Q: What does DFT (LDA) give for a sheet of GeSe (two layers, turned 180°, Ge over Ge) (remark: doubtful)?
A: The EA is 4.77 eV.

Task: estimate the PBE+D3(BJ) result for an isolated sheet of In2S3 (bilayer, 180° twist, S on top of S).
Answer: EA 5.84 eV

Task: estimate the HSE06@PBE result for a sheet of PtS2 (two layers, parallel, S over S).
Answer: EA 4.47 eV

Q: What does PBE+D3(BJ) give for an isolated sheet of InGaS2 (bilayer, 180° twist, S on top of Ga) (remark: doubtful)?
A: The EA is 4.24 eV.

Task: estimate the DFT (LDA) result for an isolated sheet of ZrS2.
Answer: EA 5.54 eV

Q: What does DFT (LDA) give for an isolated sheet of InSe (untwisted bilayer, Se facing a hollow of the other layer)?
A: The EA is 4.70 eV.

Task: estimate the PBE0@PBE result for an isolated sheet of InGaSeTe (untwisted bilayer, Se facing a hollow of the other layer) (remark: doubtful).
Answer: EA 4.07 eV

Q: What does RPBE+D3 give for an isolated sheet of Bi2Te2S (bilayer, parallel stacking, Te over S)?
A: The EA is 4.42 eV.

Q: What does DFT-r2SCAN give for an isolated sheet of BiSbTe3 (bilayer, 180° twist, Te on top of Te) (remark: doubtful)?
A: The EA is 4.23 eV.

Q: What does DFT-PBE give for an isolated sheet of WSSe (bilayer, parallel stacking, S over Se) (remark: doubtful)?
A: The EA is 3.22 eV.

Task: estimate the r2SCAN+rVV10 result for a sheet of WS2 (two layers, turned 180°, S over S).
Answer: EA 3.98 eV

Task: estimate the DFT (LDA) result for an isolated sheet of SbGaSe2S (remark: doubtful).
Answer: EA 4.89 eV

Task: estimate the PBE+rVV10L result for a sheet of PtSe2 (two layers, turned 180°, Se over a deeper Se) (remark: doubtful).
Answer: EA 4.49 eV

Task: estimate the rSCAN result for an isolated sheet of Bi2Te3 (bilayer, 180° twist, Te on top of Te).
Answer: EA 4.28 eV

Q: What does DFT (LDA) give for an isolated sheet of MoTe2 (bilayer, 180° twist, Te on top of Te)?
A: The EA is 3.96 eV.

Q: What does rev-vdW-DF2 give for an isolated sheet of MoS2 (bilayer, parallel stacking, S over S)?
A: The EA is 4.38 eV.

Q: What does PBE+D4 give for an isolated sheet of Bi2SSe2 (bilayer, 180° twist, Se on top of Bi)?
A: The EA is 5.05 eV.

Q: What does revPBE+D3(BJ) give for an isolated sheet of Al2SeS (remark: doubtful)?
A: The EA is 3.89 eV.

Q: What does PBE+D3(BJ) give for an isolated sheet of Sb2Se2Te (bilayer, 180° twist, Se on top of Se) (remark: doubtful)?
A: The EA is 4.16 eV.

Task: estimate the r2SCAN+D3(BJ) result for an isolated sheet of BiSbSeTe2 (remark: doubtful).
Answer: EA 4.33 eV

Q: What does PBE+D3 give for an isolated sheet of BiSbSe2Te (bilayer, 180° twist, Se on top of Se)?
A: The EA is 4.67 eV.

Q: What does DFT-r2SCAN give for an isolated sheet of PtSSe (remark: doubtful)?
A: The EA is 4.90 eV.

Task: estimate the PBE+D3(BJ) result for a sheet of MoSSe (two layers, parallel, S over Mo) (remark: doubtful).
Answer: EA 3.60 eV

Task: estimate the PBE+D3(BJ) result for an isolated sheet of GaSe (bilayer, 180° twist, Se on top of Ga).
Answer: EA 3.97 eV